First-principles data

Within r2SCAN+rVV10, R-3m B6P(10-11) on R3m GeTe(11-20) is found to have a work of separation of 2.10 J/m², a shortest distance across of 2.15 Å and an interface dipole of 0.77 eV.
Within r2SCAN+rVV10, Fm3̄m NiSi₂(111) on R3̄ Pd₂₀Te₇(112̄0) is found to have a work of separation of 2.70 J/m², a shortest distance across of 2.35 Å and a contact potential of -0.15 eV.
Within r2SCAN+rVV10, R3m InGaZnO₄(112̄0) on P6₃/mmc BN(0001) is found to have a work of separation of 0.40 J/m², a shortest distance across of 2.87 Å and an interface dipole of 0.36 eV.
Within r2SCAN+rVV10, F4̄3m AlP(110) on R3̄m RbYS₂(0001) is found to have a work of separation of 0.24 J/m², a shortest distance across of 3.69 Å and an interface dipole of 2.44 eV.